Simulation summary

compound, space group, functional, result
InGa3Al2Sb6, P3m1, PET-OMat-S (machine-learned potential), elastic stiffness coefficient c44 21.19 GPa; Poisson's ratio (Hill) 0.257; empirically estimated Vickers hardness 3.700 GPa; isotropic aggregate VP 3.902 km/s; polycrystalline shear wave velocity 2.232 km/s; Debye temperature from elastic wave velocities 234.6 K
ZrCuGe, P4/nmm, SevenNet-l3i5 (machine-learned potential), elastic stiffness coefficient c44 50.89 GPa; Poisson's ratio (Hill) 0.347; isotropic aggregate VP 5.170 km/s; polycrystalline shear wave velocity 2.499 km/s; Debye temperature from elastic wave velocities 327.8 K